DFT results

When cadmium replacing zinc (Cd_Zn) in Mg₆IrZn (I4/mmm) (site fraction 1/9) is calculated with DFT-r2SCAN, the D(E) averaged from about 0.4 eV below to about 0.4 eV above EF is 0.290 states/eV per atom.
We ran MS0 on ordered Hf₀.₄Zr₀.₆S₁.₄Se₀.₆ (Cm) (remark: doubtful: it includes the strain energy of another functional's geometry) and found that its ΔEf is -1.6 eV per atom.
We ran N12-SX on Rb₂TiBr₄I₂ (C2/m) and found that its computed minimum direct band gap is 2.351 eV.
We ran DFT (LDA) on phosphorus replacing silicon (P_Si) (site 4 of 8) in SnGeSi₄ (Pm) (site fraction 1/16) (remark: doubtful: it includes the strain energy of another functional's geometry) and found that its substitutional energy is 0.3 eV.
We ran DFT-HSE06 on the (101) surface plane of Ti₃Mo₂Zn (P4/mmm) (film thickness 12.0 Å) (remark: doubtful: the average over energy may be far from the value at the Fermi level itself, and can even change the other way) and found that its D(E) averaged from about 0.2 eV below to about 0.2 eV above EF is 0.745 states/eV per atom.
We ran DFT-r2SCAN on the (001) surface plane of Ag₂ZnF₅ (Cmcm) (film thickness 10.6 Å) and found that its E_surf is 0.2 J/m^2.
We ran DFT-HSE06 on a slab cut parallel to the (0001) plane of Ge₃N₄ (≈8 Å thick, N → Sb substitution at the outermost N sites) and found that its E_vac − E_VBM is 5.6 eV.
We ran DFT-r2SCAN on a neutral Mg vacancy (site 2 of 3) in Mg3CdZn4S8 (P3m1) (64-atom cell) (remark: doubtful: the moment doesn't fit the electron count, so bands are partly filled on this k-mesh) and found that its total spin moment per cell is 1.661 μ_B and its maximum local spin moment is 0.365 μ_B.
We ran DFT-PBEsol on the (110) surface of CaYIr (F-43m) (21.4 Å film) and found that its E_surf is 1.0 J/m^2.
When the (101̄0) surface plane of Ba₂SrAu₆ (P6/mmm) (film thickness 14.3 Å) is calculated with DFT-PBEsol, the D(E) averaged from about 0.2 eV below to about 0.2 eV above EF is 0.272 states/eV per atom.
When the (100) surface plane of V₉Ir (C2/m) (film thickness 12.0 Å) is calculated with MACE-MPA-0 (machine-learned potential), the E_surf is 3.1 J/m^2.
When the (10-10) surface of Hf3Zr3GaSb2 (P-62m) (6.5 Å film) is calculated with DFT-r2SCAN, the E_surf is 1.7 J/m^2.
We ran N12 on rhodium replacing titanium (Rh_Ti) in B2 TiCo (Pm3̄m) (site fraction 1/16) and found that its D(E) averaged from about 0.4 eV below to about 0.4 eV above EF is 1.186 states/eV per atom, its electron spin polarization in an energy window around EF is 4.79 %, its total spin moment per cell is 9.518 μ_B and its maximum local spin moment is 0.848 μ_B.
We ran DFT-PBEsol on FeNi₆ (I4/mmm) (remark: without LO-TO splitting) and found that its highest optical phonon frequency at Γ is 300 1/cm.
When bismuth replacing tin (Bi_Sn) (9-fold site) in Y₃NiSn₅ (P31m) (site fraction 1/15) is calculated with DFT (LDA), the D(E) averaged from about 0.4 eV below to about 0.4 eV above EF is 0.614 states/eV per atom.
When MgSc₃Ir₂ (P4/mmm) is calculated with DFT-HSE06 (remark: doubtful: it includes the strain energy of another functional's geometry), the ΔEf is -0.9 eV per atom.